Computed values

r²SCAN predicts that Ta diffusion along the Σ11 [1-10] symmetric tilt boundary with a (113) boundary plane in fcc Ir (remark: this method missed its lab check) has an energy of the segregated solute minus that at its most stable site in bulk Ir of -0.06 eV.